{"formula": "tetragonal polymorph of Hf0.5Zr0.5O2 (P42/nmc) with germanium replacing 6.25% of the host cations", "case": "-3% biaxial strain relative to the polar phase's (001) plane, lowest-energy orientation for this phase, one Hf15Zr15Ge2O64 SQS cell", "xc": "r2SCAN+rVV10", "remark": "the tetragonal cell is distorted, and is tetragonal only on average", "density ρ [g/cm3]": 8.237, "effective frequency of the polar lattice vibrations [cm⁻¹]": 273}
{"formula": "amorphous Si3N4 with 4.3 NH2 and 4.3 NH per nm²", "case": "reaction N-H* + Hf(MeCp)2Me(OMe) → N-Hf(MeCp)2(OMe)* + CH4 (Hf(MeCp)2Me(OMe) = methoxo(methyl)bis(methylcyclopentadienyl)hafnium) at a full inhibitor layer of acetylacetone (enol) (bound by Hacac + NH2* → C5H7O2* + NH3; 3.4 per nm²), less one molecule per cell,, 1.16 nm² cell", "xc": "r2SCAN+rVV10", "remark": "not checked against measurements; an unconfirmed saddle; its edge-sharing tetrahedra may be unusually reactive; one patch of a glass that a learned potential made; the slab has a lower form", "apparent barrier (transition state vs. separated reactants) [eV]": 1.39, "energy barrier with respect to the adsorbed state [eV]": 2.31, "change in transition-state energy due to the inhibitor (inhibited − uninhibited, most favorable site on each) [eV]": 1.37}